DFT results

Formula	Symmetry	Case	Functional	Remark	Result
GaAl2Sb2As	P3m1	-	PBEsol	-	ΔHf -0.15 eV/atom
Ga3N2As	P3m1	-	r²SCAN+D3(BJ)	-	mean density of states in a window of roughly ±0.2 eV centred on EF 0.081 states/eV per atom
H4GaNF4	I4/mcm	-	PET-MAD-S 1.6+D3(BJ) (machine-learned potential)	-	V/N 8.6 Å^3/atom
hexagonal MoSi2	-	-	PBEsol	-	min. optical phonon freq. at Γ (imag. as negative) 192.8 cm^-1
TaOTe	Pmn21	-	PBE	-	V/N 18.4 Å^3/atom
LiCa2Al	Fm-3m	-	r2SCAN	-	V/N 27.7 Å^3/atom
La2ScAlO6	P21/c	-	PBEsol	-	ρ_calc 6.206 g cm⁻³; average distance from each atom to its closest neighbor 2.028 Å; a 5.525 Å; unit-cell edge length b 5.529 Å; lattice constant c 9.543 Å; β (conventional cell) 125.1 degrees
TaNbCN	Pmm2	biaxially strained by +1.2% in the (010) plane	PBE	-	mean density of states in a window of roughly ±0.2 eV centred on EF 0.569 states/eV per atom; average Fermi velocity 3.548 10⁵ m/s; strain energy 6.740 meV atom⁻¹; average in-plane stress (tensile positive) 7.831 GPa
Sr2HfSnO6	P4/mbm	-	MS2	-	CBM effective mass 0.36 m_e
Bi2Te3	-	nanosheet	PBE	-	average distance from each atom to its closest neighbor 3.119 Å; separation of the outermost nuclei along the surface normal 7.569 Å; a 4.419 Å; mean first-shell distance at the Te site 3.179 Å
Zr2O3S	Pmm2	(001) biaxial strain, ε∥ = +2%, ε⊥ = 0	PET-OMat-S (machine-learned potential)	-	strain energy 10.81 meV atom⁻¹; average in-plane stress (tensile positive) 4.968 GPa
GaTaCGe	R3m	-	RPBE	-	mean density of states in a window of roughly ±0.2 eV centred on EF 0.383 states/eV per atom; average Fermi velocity 6.850 10⁵ m/s
La2BiAlO6	P4/mmm	-	PBE	-	ρ_calc 7.008 g cm⁻³; average distance from each atom to its closest neighbor 2.137 Å; a 4.211 Å; lattice constant c 8.148 Å; mean bond length between the Bi site and its 6 nearest neighbours 2.169 Å
SrMnBi2	I-4m2	uniaxially strained by +2.25% along [110]	PW91	-	calculated band-gap energy 0.00 eV
CuFeI4	Cm	-	LDA	doubtful	bulk modulus 28 GPa
CuSbBr4	P2/m	-	r2SCAN	doubtful	CBM effective mass 0.34 m_e